DFT results

Q: What does DFT-r2SCAN give for Nd2HgO4 (space group C2/m, no. 12)?
A: The conduction-band effective mass is 1.20 m_0.

Task: estimate the DFT-r2SCAN result for KRuO3 (space group R-3, no. 148).
Answer: conduction-band effective mass 20.00 m_0

Q: What does r²SCAN+U give for Fe3O2(BO3) (space group P2/m)?
A: The conduction-band effective mass is 1.80 m_0.

Q: What does r²SCAN+rVV10 give for Cs3RbNp2Te6 (space group C2/m, no. 12)?
A: The conduction-band effective mass is 46.00 m_0.

Q: What does DFT-r2SCAN give for K2Ca2WO6 (space group C2/m)?
A: The conduction-band effective mass is 2.00 m_0.

Q: What does r²SCAN+rVV10 give for InPS4 (space group C2221, no. 20)?
A: The conduction-band effective mass is 0.58 m_0.

Q: What does r²SCAN+rVV10 give for Na2Sr3ThS6 (space group C2/m, no. 12)?
A: The conduction-band effective mass is 0.57 m_0.

Q: What does r²SCAN+rVV10 give for Rb3SF (space group P4/mbm, no. 127)?
A: The conduction-band effective mass is 0.34 m_0.